Compound; Symmetry; System; Functional; Remark; Result; experiment
3R graphite (carbon); -; -; r²SCAN+rVV10; -; "crystal density 2.28 g/cm^3; energy relative to competing phases 0 meV per atom; crystal binding energy relative to isolated atoms 7.71 eV/atom; total density of states (TDOS) at E_F 0.00 per eV per atom"; "C (diamond, Fd-3m): cohesive energy = 709 kJ/mol (0 K); C (lonsdaleite (hexagonal diamond), P63/mmc): density = 3.51 g/cm³ (calculated density)"
Ir2SrGe2; I4/mmm; -; r²SCAN; -; "crystal density 10.77 g/cm^3; energy relative to competing phases -98 meV per atom; crystal binding energy relative to isolated atoms 5.47 eV/atom; total density of states (TDOS) at E_F 0.23 per eV per atom"; -
W2Hf7C8; P-3m1; spin-restricted; r²SCAN; -; formation energy -0.87 eV/atom; -
BeLiBO3; P2_1; -; r²SCAN; -; formation energy -2.70 eV/atom; -
Ti2Ag3F14; P-1; -; r²SCAN+U; -; formation energy -2.49 eV/atom; -
Be3MgO4; P-43m; -; r²SCAN; -; formation energy -2.79 eV/atom; -
CHA-type silica; -; -; r²SCAN; -; r2SCAN-calculated ε_inf 1.73; SiO2 (α-quartz, P3121): electronic permittivity = 2.4
vanadium dioxide; P-62c; gap: HSE06, wavelength: 589, thickness: 500; r²SCAN+U with independent particles and HSE06's gap, at long wavelengths; -; "static refractive index in the independent-particle approximation 1.93; Δn(ω→0) in the IPA 0.087"; VO2 (P21/c): refractive index = 2.76 (at 3400 nm)
Cs2CoCl5; P4/mmm; -; r²SCAN+U+rVV10 fit to orders, mean field; -; mean-field Néel temperature T_N from energy mapping 205 K; -
TiCa2O4; Pnma; (001) surface plane; r²SCAN; -; surface energy per unit area 1.04 J m⁻²; -
Ir2KAs2; I4/mmm; -; r²SCAN; -; volume per atom 21.7 Å³/atom; -
Sn3Au3La2Ca; R3m; -; r²SCAN; -; volume per atom 26.5 Å³/atom; -
BiAg2TeI3; Pm; -; r²SCAN with spin-orbit coupling; -; "r2SCAN spin splitting at the valence band maximum 10 meV; Rashba spin-orbit coupling strength at the top of the valence band in r2SCAN 0.34 eV Å; r2SCAN share of the spin texture along one axis near the VBM 78 %; overall single-axis fraction of the VBM spin texture (r2SCAN) 66 %; CB-edge spin splitting Δ_c from r2SCAN 125 meV"; -
AcCaCsTe3; Cmcm; -; r²SCAN; -; formation energy -1.69 eV/atom; -
Fe2MnGa; R-3m; -; r²SCAN; the magnetic order is undecided; "maximum local magnetic moment 3.28 μB; spontaneous magnetization 1.90 T; magnitude of the spin polarization at the Fermi level 60 %; lowest energy among non-FM spin configurations, referenced to FM 0.0 meV per magnetic atom"; -
HfBaRb2O4; P2/c; -; r²SCAN; -; formation energy -2.68 eV/atom; -